Computed values

near-interface O vacancy in HfO₂/GaAs(110), 0.8 Å into the amorphous HfO2 from interface 1, the upper (110) face of GaAs against HfO2, at a site bonded to 1 Ga + 2 Hf; HISS (remark: one site in one model; one charge is only metastable; a lower structure may be missing; the same calculation in HSE06 missed its lab check); E(+2/+1) − E_V, with E_V of GaAs: -0.03 eV; E(+2/0) − E_V, with E_V of GaAs: -0.08 eV